First-principles data

Crystal  Theory  Remark  Result
the reaction IrCl(CO)* → Ir(CO)* + Cl* on Ir(111)  harmonic transition-state theory on r²SCAN+rVV10//rev-vdW-DF2  the same calculation in rev-vdW-DF2 missed its lab check on barriers  log10(k_1/s⁻¹), forward step, T = 200 °C 5.2; log10(k_1/s⁻¹), forward step, T = 300 °C 6.6; log10(k_1/s⁻¹), forward step, T = 400 °C 7.6; 300 °C reverse rate constant per site at unit coverages, log10(k/s⁻¹) 10.4
surface reaction Si3H8* + F* → SiH3SiH2SiH2* + HF* on the Si-terminated (112) surface of tetragonal WSi2  harmonic transition-state theory on RPBE//rev-vdW-DF2  -  log10 of the forward rate constant in site⁻¹ s⁻¹ at 200 °C and unit coverages -9.7; log10 of the forward rate constant in site⁻¹ s⁻¹ at 300 °C and unit coverages -6.0; log10 of the forward rate constant in site⁻¹ s⁻¹ at 400 °C and unit coverages -3.3; 300 °C reverse rate constant per site at unit coverages, log10(k/s⁻¹) 0.8